Computed values

Crystal & Space group & System & Functional & Remark & Result \\
\hline
In$_{2}$Ga$_{4}$As$_{5}$Sb & P3m1, No. 156 & neutral In vacancy (next to 4 As), 36-atom cell & DFT-PBEsol & doubtful: the moment doesn't fit the electron count, so bands are partly filled on this k-mesh & calculated highest occupied to lowest unoccupied eigenvalue gap 0.000 eV \\
Pb$_{3}$Se$_{2}$Te & C2/m, No. 12 & As atom occupying a Se lattice site (site 2 of 2), 25% As & DFT (LDA) & - & calculated highest occupied to lowest unoccupied eigenvalue gap 0.000 eV \\
GeBi2Te4 & R3m & Sn substituting for Bi (site 1 of 2), under -1.5% of biaxial strain in the (0001) plane (on the ordered crystal's own axes), 1 in 8 & r2SCAN+rVV10 & - & calculated highest occupied to lowest unoccupied eigenvalue gap 0.000 eV \\
alpha-cristobalite germania & - & neutral Ge vacancy, 24-atom cell & HSE06@PBE & - & calculated highest occupied to lowest unoccupied eigenvalue gap 2.742 eV; net spin magnetisation per cell 4 μ_B; maximum local spin moment 0.597 μ_B \\
ordered Ge$_{0.5}$Si$_{0.5}$O$_{2}$ & Pmn2$_{1}$, No. 31 & N atom occupying an O lattice site (next to 1 Ge and 2 Si), 6.25% N & HSE06@PBE & - & calculated highest occupied to lowest unoccupied eigenvalue gap 2.657 eV; net spin magnetisation per cell 1 μ_B; maximum local spin moment 0.300 μ_B \\
rutile titanium dioxide & - & neutral Ti vacancy, 24-atom cell & mBJ & - & calculated highest occupied to lowest unoccupied eigenvalue gap 1.068 eV \\
In$_{2}$AlSb$_{3}$ & P3m1, No. 156 & Ge atom occupying an In lattice site (site 2 of 2), 12.5% Ge & WC & - & calculated highest occupied to lowest unoccupied eigenvalue gap 0.000 eV \\
GaAl2Sb3 & P3m1 & neutral Sb vacancy (next to 1 Al and 3 Ga), 24-atom cell & DFT-PBE & - & calculated highest occupied to lowest unoccupied eigenvalue gap 0.000 eV \\